Calculated properties

When SiV₇ (I4/mmm) is calculated with MACE-MPA-0 (machine-learned potential), the bulk modulus is 185 GPa.
When Nb₂Pd (Fmmm) is calculated with DFT-r2SCAN, the unit-cell parameter a is 3.598 angstrom, the b is 4.282 angstrom, the unit-cell parameter c is 13.06 angstrom, the calculated density is 9.645 g/cm³, the mean nearest-neighbour distance is 2.783 angstrom and the shortest nearest-neighbor distance is 2.783 angstrom.
We ran MACE-MPA-0 (machine-learned potential) on Mg₄Zn₃ (P6₃/m) and found that its volume is 18.7 A^3/atom.
We ran DFT (LDA) on a (010)-oriented surface of F₆SrZn₂ (C2/m) (6.0-Å-thick slab) and found that its E_surf is 0.70 J/m².
When Mn_V in C₆NbTa₄V (P3m1) (1 out of 4) is calculated with r2SCAN+rVV10, the ΔE_sub is 1.62 eV.
We ran DFT-HSE06 on the (101) surface of BaYCo4P4 (P4/mmm) (10.6 Å film) and found that its work function φ is 4.57 eV.
When a (010)-oriented surface of CdMg₅S₆ (C2/m) (5.5-Å-thick slab) is calculated with DFT-HSE06, the E_surf is 1.10 J/m².
We ran DFT-HSE06 on V_Pd⁰ in F₄PbPd (I4/mcm) (supercell of 24 atoms) and found that its calculated maximum gap around the Fermi energy is 2.168 eV and its calculated E_gap (HOMO-LUMO) is 2.168 eV.
We ran DFT-HSE06 on CuNi₄Pt₅ (P4/mmm) and found that its calculated band-gap energy is 0.00 eV.
When a (001)-oriented surface of CCaO₃ (P1̄) (6.2-Å-thick slab) is calculated with DFT-PBEsol, the E_surf is 0.35 J/m². In the lab, CCaO3 (R-3c) shows a surface energy of 0.23 J/m² (experimental).
When N_O (site 1 of 4) in Mg₇O₈Zn (Pmmm) (1 out of 16) is calculated with DFT-PBEsol (remark: doubtful), the calculated maximum gap around the Fermi energy is 2.924 eV and the calculated E_gap (HOMO-LUMO) is 0.000 eV.
We ran r2SCAN+D3(BJ) on a (100)-oriented surface of Cd₂MgO₃ (Cmc2₁) (10.5-Å-thick slab) and found that its ionization energy is 6.02 eV.
We ran r2SCAN+rVV10 on Sb_Ti in tetragonal O₃PbTi (1 out of 8) (remark: doubtful) and found that its total spin moment m_s of the cell is 0.111 μ_B and its maximum local spin moment is 0.034 μ_B.
When Cd_Ge in orthorhombic Cu₂GeSe₃ (Imm2) (1 out of 5) is calculated with optB88-vdW, the DOS near E_F (about ±0.4 eV) is 0.321 states/eV per atom.
When a (101)-oriented surface of CuHf₄P (P4/mcc) (4.0-Å-thick slab) is calculated with DFT-r2SCAN, the DOS near E_F (about ±0.2 eV) is 0.892 states/eV per atom.
When GeP₄RuSn₃ (P1) is calculated with MS-PBEl, the calculated band-gap energy is 0.94 eV.
When V substituting for Mo in MoN2 (P-6m2) (1 in 12) is calculated with DFT-HSE06, the calculated maximum gap around the Fermi energy is 1.108 eV and the calculated E_gap (HOMO-LUMO) is 0.000 eV.
When Co₇Cu₃ (P3m1) is calculated with DFT-r2SCAN, the DOS near E_F (about ±0.4 eV) is 0.669 states/eV per atom, the spin polarization near the Fermi level is -59.15 % and the maximum local spin moment is 1.863 μ_B.
When the (100) surface of Ta8Pt (I4/mmm) (19.2 Å film) is calculated with HSE12s, the work function φ is 3.90 eV.
We ran HISS on a (101̄0)-oriented surface of AgInSr (P6̄2m) (20.2-Å-thick slab) and found that its calculated band-gap energy is 0.00 eV.
When AgAuCa₂Pb₄ (P4̄m2) is calculated with DFT (LDA) (remark: doubtful: it includes the strain energy of another functional's geometry), the ΔE_mix vs. P4/nmm CaAgPb₂ and P4/nmm CaAuPb₂ is -3.540 meV per atom.
When a (110)-oriented surface of rock-salt PbTe (Fm3̄m) (11.4-Å-thick slab) is calculated with DFT (LDA), the calculated E_g^dir is 0.417 eV. In experiments on bulk PbTe (rocksalt, Fm-3m), the smallest direct gap is 0.32 eV (300 K).
When a (112̄0)-oriented surface of Al₅AsP₂Sb₂ (R3m) (8.2-Å-thick slab) is calculated with GAM (remark: doubtful: it includes the strain energy of another functional's geometry), the E_surf is 0.46 J/m².
When a (112̄0)-oriented surface of HfN₄TiV₂ (R3m) (7.5-Å-thick slab) is calculated with r2SCAN+SOC (remark: doubtful: it includes the strain energy of another functional's geometry), the E_surf is 2.39 J/m².
When a (100)-oriented surface of Br₅Cs₂MoO (I4mm) (11.2-Å-thick slab) is calculated with HISS, the calculated band-gap energy is 3.28 eV.
When the (010) surface of In5N2As2Sb (Cm) (8.0 Å film) is calculated with DFT-r2SCAN, the EA is 4.18 eV.
When a (100)-oriented surface of InNi₂Np₂ (P4/mbm) (10.5-Å-thick slab) is calculated with DFT-PBEsol (remark: not the ground state), the work function φ is 3.22 eV.
We ran DFT-PBEsol on Hᵢ⁰ in Cr₂MnSe₄ (P1̄) (supercell of 28 atoms) and found that its maximum displacement of a host atom from its unrelaxed position is 0.187 angstrom.
When an isolated sheet of S₅TeZr₃ (P31m) (layer count 1) is calculated with HISS, the EA is 4.98 eV.
When a (110)-cut slab of Ag₄NiSc₅ (film thickness ~9 Å, plane indexed on the ordered lattice) is calculated with DFT-r2SCAN, the DOS near E_F (about ±0.2 eV) is 0.911 states/eV per atom.
When Ge_C in CMg₂Rh₆ (Fm3̄m) (1 out of 4) is calculated with PET-OMat-S (machine-learned potential), the ΔE_sub is 1.31 eV.
We ran PET-OMAD-S (machine-learned potential) on the (001) surface of Pd3Ag2S (P4132) (3.6 Å film) and found that its E_surf is 1.17 J/m².